Calculated properties

PBEsol gives Rh5Ni4 (001) [I4/mmm] (7.3 Å film) an average nearest-neighbor distance of 2.503 Å, a z_max − z_min of the slab's atomic positions of 5.368 Å and a shortest nearest-neighbor distance of 2.484 Å.
r²SCAN gives a phosphorus substitutional on boron (PB) in Pt3B [P6_322] (1 in 6) a N(E) within ~0.4 eV of EF of 0.432 states/eV per atom.
HSE06 gives Sr2CdPAs [Cmc21] a mean atomic volume of 28 Å³ per atom.
HSE06 predicts that PbSnSTe (010) [Cm] (8.6 Å film) has a computed direct band gap of 1.494 eV.
PET-OMat-S (machine-learned potential) gives PdAu3In3Sn3 [P3m1] (remark: without LO-TO splitting) an ω_max(Γ) of 155 cm^-1.
r2SCAN+rVV10 gives Cr5Fe3 (010) [Cmmm] (3.9 Å film) (remark: doubtful: the cells may be in different spin or electronic states, so their differences needn't come from the stated change) a magnetization M of 1.0 Bohr magnetons per atom.
r²SCAN predicts that K5AuO2Te [P4/mmm] has a unit-cell parameter a of 5.380 Å and a c lattice constant of 9.234 Å.
HSE06 predicts that a titanium substitutional on zirconium (TiZr) (site 4 of 4) in Zr5Te6 [P-3m1] (1 in 15) has a N(E) within ~0.4 eV of EF of 0.403 states/eV per atom.
r2SCAN+D3(BJ) gives a sheet of NbOBr2 [C2] (2 layers) an E_vac − E_CBM of 4.8 eV.
r²SCAN gives Ti4Ru (11-20) [R-3m] (8.8 Å film) a vacuum work function of 4.3 eV.
PBEsol predicts that a lead substitutional on bismuth (PbBi) in UBi2O6 [P-3m1] (1 in 8) has a total magnetic moment per cell of 0.999 μB and a largest local spin magnetic moment μ_spin of 0.150 μB.
r²SCAN predicts that an aluminum substitutional on tin (AlSn) in LaPtSn [P31m] (1 in 9) has a unit-cell parameter a of 7.659 Å, a c lattice constant of 4.189 Å, an average bond length at the dopant site (12 nearest neighbors) of 3.153 Å and a relative change in mean atomic volume of -0.987 %.